| formula | symmetry | system | method | computed energy gap [eV] |
|---|---|---|---|---|
| Pb3ZrTi2O9 | Pm | [100]–[010] shear strain: +1.5% | PBEsol | 2.07 |